Simulation summary

At the HSE06 on r2SCAN geometries level, an O atom (bonded to 1 In, 1 Ga and 1 Zn; 3.53 Å from the defect) at an O vacancy holding one H (charge +1; as H on metal; the missing O was bonded to 1 In, 1 Ga and 1 Zn; nearest metals In at 2.0 Å, Zn at 2.0 Å, Ga at 3.4 Å, In at 3.6 Å and Zn at 4.1 Å) in amorphous InGaZnO4 of low density (4.75 g/cm³) (remark: such values missed their lab check; a learned potential made the glass) shows a ¹⁷O NMR quadrupolar coupling parameter C_Q of 5.49 MHz. According to HSE06 on r2SCAN geometries, an O atom (bonded to 3 In; to 3 In and 1 Zn without the defect; 3.44 Å from the defect) at an O vacancy (charge +2; the missing O was bonded to 2 In and 1 Ga; nearest metals In at 2.2 Å, Ga at 2.9 Å, Zn at 3.2 Å, In at 3.4 Å and Ga at 3.8 Å) in amorphous In-Ga-Zn oxide (In:Ga:Zn = 2:1:1) (remark: such values missed their lab check; a learned potential made the glass) has a ¹⁷O NMR quadrupolar coupling parameter C_Q of 6.49 MHz.